DFT results

According to r2SCAN+rVV10, C22H16Cl2N6O4 in No. 2 has a minimum H–O interatomic distance of 1.06 Å, a minimum C–H interatomic distance of 1.08 Å, a minimum C–N interatomic distance of 1.15 Å, a minimum C–O interatomic distance of 1.23 Å, a nearest-neighbour spacing d(C–C) of 1.37 Å and a minimum C–Cl interatomic distance of 1.72 Å.
According to r2SCAN meta-GGA, Al9Co2 in No. 14 has a minimum Co–Al interatomic distance of 2.36 Å.
According to r2SCAN meta-GGA, Ga4MnCdS8 in No. 81 has a minimum Ga–S interatomic distance of 2.28 Å, a minimum Mn–S interatomic distance of 2.44 Å and a minimum Cd–S interatomic distance of 2.53 Å.
At the r2SCAN+rVV10 level, SrTl2GeI6 in No. 146 shows a minimum Ge–I interatomic distance of 2.99 Å, a minimum Sr–I interatomic distance of 3.22 Å and a minimum Tl–I interatomic distance of 3.45 Å.
At the r2SCAN meta-GGA level, SnAl2Ag9 in No. 123 shows a minimum Ag–Al interatomic distance of 2.85 Å, a nearest-neighbour spacing d(Ag–Ag) of 2.86 Å and a minimum Ag–Sn interatomic distance of 2.90 Å.
According to r2SCAN+rVV10, TcNaBr5 in No. 15 has a minimum Tc–Br interatomic distance of 2.48 Å and a minimum Na–Br interatomic distance of 2.91 Å.
At the r2SCAN+rVV10 level, Sc4Bi3As in Cmmm shows a minimum Sc–As interatomic distance of 2.81 Å and a minimum Sc–Bi interatomic distance of 2.93 Å.
According to r2SCAN meta-GGA, Ga6In5 in No. 12 has a nearest-neighbour spacing d(Ga–Ga) of 2.70 Å and a minimum In–Ga interatomic distance of 2.90 Å.
At the r2SCAN meta-GGA level, CuFe2MnN in No. 123 shows a minimum Fe–N interatomic distance of 1.88 Å, a minimum Mn–N interatomic distance of 1.99 Å and a minimum Mn–Cu interatomic distance of 2.66 Å.
According to r2SCAN meta-GGA, Sn5InSr2 in No. 71 has a minimum In–Sn interatomic distance of 3.10 Å, a nearest-neighbour spacing d(Sn–Sn) of 3.14 Å and a nearest-neighbour spacing d(Sr–Sr) of 3.33 Å.
According to r2SCAN+rVV10, Ba2SiSe4 in No. 40 has a minimum Si–Se interatomic distance of 2.28 Å and a minimum Ba–Se interatomic distance of 3.11 Å.
At the r2SCAN+rVV10 level, Tb2LaTl3Te6 in No. 12 shows a minimum Tb–Te interatomic distance of 3.10 Å, a minimum La–Te interatomic distance of 3.20 Å and a minimum Tl–Te interatomic distance of 3.39 Å.
At the r2SCAN+rVV10 level, PtRb2Cl4F2 in No. 139 shows a minimum Pt–F interatomic distance of 1.96 Å, a minimum Pt–Cl interatomic distance of 2.32 Å and a minimum Rb–Cl interatomic distance of 3.37 Å.
According to r2SCAN+rVV10, C6H8Be2F6N4 in C2/c has a minimum N–H interatomic distance of 1.03 Å, a minimum C–H interatomic distance of 1.08 Å, a nearest-neighbour spacing d(C–C) of 1.40 Å and a minimum Be–F interatomic distance of 1.52 Å.
According to r2SCAN meta-GGA, Al2GaAg4 in No. 156 has a minimum Ag–Al interatomic distance of 2.74 Å and a minimum Ag–Ga interatomic distance of 2.79 Å.
According to r2SCAN meta-GGA, MgAg3ZnGa in P21/m has a minimum Ag–Ga interatomic distance of 2.69 Å, a minimum Ag–Zn interatomic distance of 2.71 Å and a minimum Mg–Ag interatomic distance of 2.82 Å.